AFQMC on cohesion (with the RPA's size correction) predicts that Ag1 Au1 S1 (space group P2_1/m) has an AFQMC atomization energy per atom of 3.18 eV per atom and a correlation share of E_coh of 58 %. r²SCAN predicts that BaRh2SiS6 (space group P1) has a crystal density of 4.34 g/cm^3, an E_compound − E_competing phases of 54 meV/atom and an atomisation energy per atom of 4.57 eV per atom. r²SCAN predicts that Mg3 O5 Zr1 (space group C2/m) has a cell volume per atom of 10 Å3/atom. r²SCAN predicts that Mg1 Mn1 Sn1 (space group F-43m) has a cell volume per atom of 24 Å3/atom.